Computed values

Q: What does rev-vdW-DF2 give for an ordered monolayer of the thiol C6H5F9S (R-SH → RS* + ½ H2, R = 1H,1H,2H,2H-perfluorohexyl) on pristine (110) facet of W (2.36 molecules per square nanometre, with 1 in the computational cell) (remark: not checked against measurements)?
A: The reaction energy per molecule relative to the uncoated surface and gas-phase molecules (negative = favorable) is -2.85 eV, the areal reaction energy ΔE/A (uncoated surface and gas as reference, ΔE < 0 favorable) is -6.7 eV/nm² and the bare-surface work function Φ_0 is 5.07 eV.

Task: estimate the optB88-vdW on rev-vdW-DF2 geometries result for an ordered monolayer of the phosphonic acid C12H11O3P (R-PO(OH)2 → RPO3H* + ½ H2, R = biphenyl-4-yl) on pristine (100) facet of Cu (3.94 molecules per square nanometre, with 2 in the computational cell) (remark: not checked against measurements).
Answer: reaction energy per molecule relative to the uncoated surface and gas-phase molecules (negative = favorable) -2.77 eV